Computed values

wurtzite ZnO (P63mc), Ir on Zn's site, charge +1, spin 1, about Cs symmetry, nucleus: Ir with 5 O at 2.01 to 2.14 Å, part of the defect and with the most spin by DD-PBE0 on HSE06 geometries (remark: transition-metal guests' couplings missed their lab check; much of the isotropic part may be the PAW potential's error; the PAW potential made test molecules' isotropic parts too large; the orbital term is left out, and may be large; the isotropic part lacks core polarization) => isotropic ¹⁹³Ir hyperfine coupling a -50.8 MHz